Crystal & Space group & System & Theory & Remark & Result \\
\hline
monoclinic HfO2 & P21/c & La on Hf's site, charge +1, spin 1, about C1 symmetry, nucleus: O with 3 Hf at 2.08 to 2.25 Å and 1 O at 2.29 Å, 2.29 Å from the atom with the most spin & DD-PBE0 on HSE06 geometries & a lower, rearranged state exists & isotropic hyperfine parameter a for ¹⁷O -25.4 MHz; ¹⁷O axial hyperfine parameter b with A∥ = a + 2b -33.9 MHz; eQV_zz/h at the ¹⁷O nucleus -6.94 MHz; site spin magnetisation (Voronoi-cell integration) 0.424 electrons \\
alpha-quartz silica & P3_221, No. 154 & (B(Si) + F(O)) complex, charge -1, spin 1/2, about C1 symmetry, nucleus: O with 2 Si at 1.61 Å, 3.91 Å from the atom with the most spin & r²SCAN on HSE06 geometries & this charge is never the stable one; in a test radical the isotropic part was over 25% off the all-electron value & isotropic hyperfine parameter a for ¹⁷O -5.65 MHz; ¹⁷O axial hyperfine parameter b with A∥ = a + 2b -0.72 MHz \\